[LAK + Boltzmann transport with a constant mean free path] PbNbS2 (space group P63/mmc), r2SCAN structure (remark: not checked against measurements): three-axis-averaged transverse orbital Δρ/ρ(0) at Bℓ = 100 T nm (ℓ the mean free path) = 1.1 %, three-axis-averaged transverse orbital Δρ/ρ(0) at Bℓ = 1000 T nm (ℓ the mean free path) = 18 %, three-axis-averaged longitudinal orbital magnetoresistance at Bλ = 100 T·nm = 0.53 %, three-axis-averaged longitudinal orbital magnetoresistance at Bλ = 1000 T·nm = 4.9 %
[PBEsol + Boltzmann transport with a constant mean free path] CaPd2Ge2 (space group I4/mmm, tetragonal), r2SCAN lattice parameters and atomic positions (remark: not checked against measurements): three-axis-averaged transverse orbital Δρ/ρ(0) at Bℓ = 100 T nm (ℓ the mean free path) = 1.2 %, three-axis-averaged transverse orbital Δρ/ρ(0) at Bℓ = 1000 T nm (ℓ the mean free path) = 35 %, three-axis-averaged longitudinal orbital magnetoresistance at Bλ = 100 T·nm = 0.69 %, three-axis-averaged longitudinal orbital magnetoresistance at Bλ = 1000 T·nm = 18 %
[HSE06 + Boltzmann transport with a constant mean free path] La2NiGa10 (space group I4/mmm, tetragonal), r2SCAN lattice parameters and atomic positions (remark: not checked against measurements): three-axis-averaged transverse orbital Δρ/ρ(0) at Bℓ = 100 T nm (ℓ the mean free path) = 8.7 %, three-axis-averaged transverse orbital Δρ/ρ(0) at Bℓ = 1000 T nm (ℓ the mean free path) = 200 %, three-axis-averaged longitudinal orbital magnetoresistance at Bλ = 100 T·nm = 4.1 %, three-axis-averaged longitudinal orbital magnetoresistance at Bλ = 1000 T·nm = 36 %
[r²SCAN + Boltzmann transport with a constant mean free path] YRu3B2 (space group P6/mmm, hexagonal), r2SCAN lattice parameters and atomic positions (remark: not checked against measurements): three-axis-averaged transverse orbital Δρ/ρ(0) at Bℓ = 100 T nm (ℓ the mean free path) = 1.8 %, three-axis-averaged transverse orbital Δρ/ρ(0) at Bℓ = 1000 T nm (ℓ the mean free path) = 38 %, three-axis-averaged longitudinal orbital magnetoresistance at Bλ = 100 T·nm = 0.86 %, three-axis-averaged longitudinal orbital magnetoresistance at Bλ = 1000 T·nm = 16 %
[r²SCAN + SOC + Boltzmann transport with a constant mean free path] CaPtSi (space group P2_13, cubic), r2SCAN lattice parameters and atomic positions (remark: not checked against measurements): three-axis-averaged transverse orbital Δρ/ρ(0) at Bℓ = 100 T nm (ℓ the mean free path) = 1.0 %, three-axis-averaged transverse orbital Δρ/ρ(0) at Bℓ = 1000 T nm (ℓ the mean free path) = 40 %, three-axis-averaged longitudinal orbital magnetoresistance at Bλ = 100 T·nm = 0.36 %, three-axis-averaged longitudinal orbital magnetoresistance at Bλ = 1000 T·nm = 5.7 %
[r²SCAN + Boltzmann transport with a constant mean free path] Li2CdGe (space group Fm-3m, cubic), r2SCAN lattice parameters and atomic positions (remark: not checked against measurements; the lattice has imaginary phonons at 295 K in one or more functionals): three-axis-averaged transverse orbital Δρ/ρ(0) at Bℓ = 100 T nm (ℓ the mean free path) = 1.6 %, three-axis-averaged transverse orbital Δρ/ρ(0) at Bℓ = 1000 T nm (ℓ the mean free path) = 37 %, three-axis-averaged longitudinal orbital magnetoresistance at Bλ = 100 T·nm = 1.2 %, three-axis-averaged longitudinal orbital magnetoresistance at Bλ = 1000 T·nm = 15 %
[r²SCAN + SOC + Boltzmann transport with a constant mean free path] TiPdSi (space group Pnma), r2SCAN structure, axes b < a < c (remark: not checked against measurements): three-axis-averaged transverse orbital Δρ/ρ(0) at Bℓ = 100 T nm (ℓ the mean free path) = 5.0 %, three-axis-averaged transverse orbital Δρ/ρ(0) at Bℓ = 1000 T nm (ℓ the mean free path) = 170 %, three-axis-averaged longitudinal orbital magnetoresistance at Bλ = 100 T·nm = 0.71 %, three-axis-averaged longitudinal orbital magnetoresistance at Bλ = 1000 T·nm = 10 %
[HSE06 + Boltzmann transport with a constant mean free path] Y2Ni2Ga (space group Immm), r2SCAN structure, axes a < b < c (remark: not checked against measurements): three-axis-averaged transverse orbital Δρ/ρ(0) at Bℓ = 100 T nm (ℓ the mean free path) = 1.7 %, three-axis-averaged transverse orbital Δρ/ρ(0) at Bℓ = 1000 T nm (ℓ the mean free path) = 37 %, three-axis-averaged longitudinal orbital magnetoresistance at Bλ = 100 T·nm = 0.80 %, three-axis-averaged longitudinal orbital magnetoresistance at Bλ = 1000 T·nm = 16 %
[PBEsol + Boltzmann transport with a constant mean free path] aluminum diboride (AlB2) (space group P6/mmm, hexagonal), r2SCAN lattice parameters and atomic positions (remark: not checked against measurements): three-axis-averaged transverse orbital Δρ/ρ(0) at Bℓ = 100 T nm (ℓ the mean free path) = 0.19 %, three-axis-averaged transverse orbital Δρ/ρ(0) at Bℓ = 1000 T nm (ℓ the mean free path) = 7.9 %, three-axis-averaged longitudinal orbital magnetoresistance at Bλ = 100 T·nm = 0.049 %, three-axis-averaged longitudinal orbital magnetoresistance at Bλ = 1000 T·nm = 2.4 %
[HSE06 + Boltzmann transport with a constant mean free path] zirconium monochloride (ZrCl) (space group R-3m, rhombohedral), r2SCAN lattice parameters and atomic positions (remark: not checked against measurements; without dispersion, so weakly bound layers or chains may lie too far apart; the lattice has imaginary phonons at 295 K in one or more functionals): three-axis-averaged transverse orbital Δρ/ρ(0) at Bℓ = 100 T nm (ℓ the mean free path) = 1.7 %, three-axis-averaged transverse orbital Δρ/ρ(0) at Bℓ = 1000 T nm (ℓ the mean free path) = 92 %, three-axis-averaged longitudinal orbital magnetoresistance at Bλ = 100 T·nm = 0.32 %, three-axis-averaged longitudinal orbital magnetoresistance at Bλ = 1000 T·nm = 2.4 %
[r²SCAN + SOC + Boltzmann transport with a constant mean free path] ZrAuGa (space group P-6m2, hexagonal), r2SCAN lattice parameters and atomic positions (remark: not checked against measurements): three-axis-averaged transverse orbital Δρ/ρ(0) at Bℓ = 100 T nm (ℓ the mean free path) = 0.84 %, three-axis-averaged transverse orbital Δρ/ρ(0) at Bℓ = 1000 T nm (ℓ the mean free path) = 43 %, three-axis-averaged longitudinal orbital magnetoresistance at Bλ = 100 T·nm = 0.32 %, three-axis-averaged longitudinal orbital magnetoresistance at Bλ = 1000 T·nm = 12 %
[r²SCAN + SOC + Boltzmann transport with a constant mean free path] B2 IrGa, r2SCAN lattice parameters and atomic positions (remark: not checked against measurements): three-axis-averaged transverse orbital Δρ/ρ(0) at Bℓ = 100 T nm (ℓ the mean free path) = 1.5 %, three-axis-averaged transverse orbital Δρ/ρ(0) at Bℓ = 1000 T nm (ℓ the mean free path) = 40 %, three-axis-averaged longitudinal orbital magnetoresistance at Bλ = 100 T·nm = 0.96 %, three-axis-averaged longitudinal orbital magnetoresistance at Bλ = 1000 T·nm = 9.1 %
[r²SCAN + Boltzmann transport with a constant mean free path] Y2Al (space group Pnma, orthorhombic), r²SCAN geometry, b < a < c setting (remark: not checked against measurements): three-axis-averaged transverse orbital Δρ/ρ(0) at Bℓ = 100 T nm (ℓ the mean free path) = 1.7 %, three-axis-averaged transverse orbital Δρ/ρ(0) at Bℓ = 1000 T nm (ℓ the mean free path) = 43 %, three-axis-averaged longitudinal orbital magnetoresistance at Bλ = 100 T·nm = 0.62 %, three-axis-averaged longitudinal orbital magnetoresistance at Bλ = 1000 T·nm = 9.2 %
[LAK + Boltzmann transport with a constant mean free path] CaIn (space group I4/mmm, tetragonal), r2SCAN lattice parameters and atomic positions (remark: not checked against measurements): three-axis-averaged transverse orbital Δρ/ρ(0) at Bℓ = 100 T nm (ℓ the mean free path) = 1.4 %, three-axis-averaged transverse orbital Δρ/ρ(0) at Bℓ = 1000 T nm (ℓ the mean free path) = 30 %, three-axis-averaged longitudinal orbital magnetoresistance at Bλ = 100 T·nm = 0.58 %, three-axis-averaged longitudinal orbital magnetoresistance at Bλ = 1000 T·nm = 9.5 %
[HSE06 + Boltzmann transport with a constant mean free path] titanium diarsenide (TiAs2) (space group Pnnm, orthorhombic), r2SCAN-optimized geometry with lattice parameters c < a < b (remark: not checked against measurements): three-axis-averaged transverse orbital Δρ/ρ(0) at Bℓ = 100 T nm (ℓ the mean free path) = 3.1 %, three-axis-averaged transverse orbital Δρ/ρ(0) at Bℓ = 1000 T nm (ℓ the mean free path) = 84 %, three-axis-averaged longitudinal orbital magnetoresistance at Bλ = 100 T·nm = 1.1 %, three-axis-averaged longitudinal orbital magnetoresistance at Bλ = 1000 T·nm = 15 %
[HSE06 + Boltzmann transport with a constant mean free path] ZrCuGeAs (space group P4/nmm), r2SCAN structure (remark: not checked against measurements): three-axis-averaged transverse orbital Δρ/ρ(0) at Bℓ = 100 T nm (ℓ the mean free path) = 4.5 %, three-axis-averaged transverse orbital Δρ/ρ(0) at Bℓ = 1000 T nm (ℓ the mean free path) = 140 %, three-axis-averaged longitudinal orbital magnetoresistance at Bλ = 100 T·nm = 2.7 %, three-axis-averaged longitudinal orbital magnetoresistance at Bλ = 1000 T·nm = 69 %
[HSE06 + Boltzmann transport with a constant mean free path] YMgCu4 (space group F-43m, cubic), r2SCAN lattice parameters and atomic positions (remark: not checked against measurements): three-axis-averaged transverse orbital Δρ/ρ(0) at Bℓ = 100 T nm (ℓ the mean free path) = 0.96 %, three-axis-averaged transverse orbital Δρ/ρ(0) at Bℓ = 1000 T nm (ℓ the mean free path) = 32 %, three-axis-averaged longitudinal orbital magnetoresistance at Bλ = 100 T·nm = 0.47 %, three-axis-averaged longitudinal orbital magnetoresistance at Bλ = 1000 T·nm = 12 %
[HSE06 + Boltzmann transport with a constant mean free path] Li4Ba3Bi4 (space group Immm, orthorhombic), structure optimized with r2SCAN, axes chosen so that c > b > a (remark: not checked against measurements; without dispersion, so weakly bound layers or chains may lie too far apart; its Fermi surface is small, so slight doping could change this greatly): three-axis-averaged transverse orbital Δρ/ρ(0) at Bℓ = 100 T nm (ℓ the mean free path) = 3.1 %, three-axis-averaged transverse orbital Δρ/ρ(0) at Bℓ = 1000 T nm (ℓ the mean free path) = 120 %, three-axis-averaged longitudinal orbital magnetoresistance at Bλ = 100 T·nm = 0.33 %, three-axis-averaged longitudinal orbital magnetoresistance at Bλ = 1000 T·nm = 3.5 %
[HSE06 + Boltzmann transport with a constant mean free path] YCoC2 (space group Amm2), r2SCAN structure, axes a < b < c (remark: not checked against measurements): three-axis-averaged transverse orbital Δρ/ρ(0) at Bℓ = 100 T nm (ℓ the mean free path) = 1.5 %, three-axis-averaged transverse orbital Δρ/ρ(0) at Bℓ = 1000 T nm (ℓ the mean free path) = 52 %, three-axis-averaged longitudinal orbital magnetoresistance at Bλ = 100 T·nm = 0.58 %, three-axis-averaged longitudinal orbital magnetoresistance at Bλ = 1000 T·nm = 12 %
[HSE06 + Boltzmann transport with a constant mean free path] D023 zirconium trialuminide (space group I4/mmm, tetragonal), r2SCAN lattice parameters and atomic positions (remark: not checked against measurements): three-axis-averaged transverse orbital Δρ/ρ(0) at Bℓ = 100 T nm (ℓ the mean free path) = 1.1 %, three-axis-averaged transverse orbital Δρ/ρ(0) at Bℓ = 1000 T nm (ℓ the mean free path) = 40 %, three-axis-averaged longitudinal orbital magnetoresistance at Bλ = 100 T·nm = 0.55 %, three-axis-averaged longitudinal orbital magnetoresistance at Bλ = 1000 T·nm = 19 %
[HSE06 + Boltzmann transport with a constant mean free path] gamma-titanium monohydride (space group P4_2/mmc, tetragonal), r2SCAN lattice parameters and atomic positions (remark: not checked against measurements; the lattice has imaginary phonons at 295 K in one or more functionals): three-axis-averaged transverse orbital Δρ/ρ(0) at Bℓ = 100 T nm (ℓ the mean free path) = 1.3 %, three-axis-averaged transverse orbital Δρ/ρ(0) at Bℓ = 1000 T nm (ℓ the mean free path) = 38 %, three-axis-averaged longitudinal orbital magnetoresistance at Bλ = 100 T·nm = 0.25 %, three-axis-averaged longitudinal orbital magnetoresistance at Bλ = 1000 T·nm = 6.1 %
[r²SCAN + SOC + Boltzmann transport with a constant mean free path] TiRuGe (space group Ima2, orthorhombic), r2SCAN-optimized geometry with lattice parameters c < a < b (remark: not checked against measurements): three-axis-averaged transverse orbital Δρ/ρ(0) at Bℓ = 100 T nm (ℓ the mean free path) = 1.6 %, three-axis-averaged transverse orbital Δρ/ρ(0) at Bℓ = 1000 T nm (ℓ the mean free path) = 41 %, three-axis-averaged longitudinal orbital magnetoresistance at Bλ = 100 T·nm = 0.55 %, three-axis-averaged longitudinal orbital magnetoresistance at Bλ = 1000 T·nm = 9.8 %
[HSE06 + Boltzmann transport with a constant mean free path] Pd3Ga7 (space group Im-3m, cubic), r2SCAN lattice parameters and atomic positions (remark: not checked against measurements): three-axis-averaged transverse orbital Δρ/ρ(0) at Bℓ = 100 T nm (ℓ the mean free path) = 3.4 %, three-axis-averaged transverse orbital Δρ/ρ(0) at Bℓ = 1000 T nm (ℓ the mean free path) = 65 %, three-axis-averaged longitudinal orbital magnetoresistance at Bλ = 100 T·nm = 2.3 %, three-axis-averaged longitudinal orbital magnetoresistance at Bλ = 1000 T·nm = 36 %
[PBEsol + Boltzmann transport with a constant mean free path] TaIr (space group Pmma, orthorhombic), r2SCAN-relaxed structure, b < c < a (remark: not checked against measurements): three-axis-averaged transverse orbital Δρ/ρ(0) at Bℓ = 100 T nm (ℓ the mean free path) = 2.2 %, three-axis-averaged transverse orbital Δρ/ρ(0) at Bℓ = 1000 T nm (ℓ the mean free path) = 40 %, three-axis-averaged longitudinal orbital magnetoresistance at Bλ = 100 T·nm = 0.50 %, three-axis-averaged longitudinal orbital magnetoresistance at Bλ = 1000 T·nm = 8.2 %